Calculated properties

Task: estimate the r2SCAN+U result for Lu2Cr2O7 (P41212, tetragonal).
Answer: E_f -2.87 eV atom⁻¹

Q: What does LDA give for Pb2S3 (Pnma, orthorhombic) (compare: mixture)?
A: The LDA equilibrium volume is 24.01 Å³/atom and the LDA formation energy is -0.310 eV atom⁻¹.

Task: estimate the r²SCAN result for KAg2ZrF8 (P-1, triclinic) (remark: the magnetic order is undecided).
Answer: max. atomic moment 0.37 μ_B, saturation magnetisation μ_0M_s 0.06 T, abs(P(EF)) 100 % and E(lowest non-FM order) − E(FM) -0.3 meV per magnetic atom

Q: What does r²SCAN give for Cs2TlSrBr5 (Ima2)?
A: The theoretical density is 3.76 g cm⁻³, the energy above the convex hull of competing phases is 41 meV atom⁻¹ and the cohesive energy Ec is 3.23 eV atom⁻¹.

Task: estimate the PBE result for Li2WO4 (Fddd, orthorhombic).
Answer: theoretical density 3.86 g cm⁻³ and cohesive energy Ec 5.71 eV atom⁻¹

Q: What does r²SCAN give for RuIrZn2 (R-3m)?
A: The bulk elastic modulus is 212 GPa.

Task: estimate the optB86b-vdW result for TmHCl2 (P63/mmc) (remark: 4f levels left out).
Answer: calculated energy band gap 4.21 eV

Q: What does r²SCAN give for TiFeCoGe (F-43m, cubic)?
A: The magnetic moment is 0.00 μB per atom.

Q: What does PBE give for Mg2PdIn (Fm-3m, cubic)?
A: The cell volume per atom is 19.1 Å³/atom.

Q: What does r2SCAN+U give for Mn3O5 (P-1)?
A: The theoretical density is 4.73 g cm⁻³ and the energy above the convex hull of competing phases is 17 meV atom⁻¹.

Q: What does r²SCAN give for BaCu2S4 (P42/mnm)?
A: The cell volume per atom is 22.0 Å³/atom.

Task: estimate the r²SCAN result for BaCaAg (Pnma, orthorhombic).
Answer: E_f -0.18 eV atom⁻¹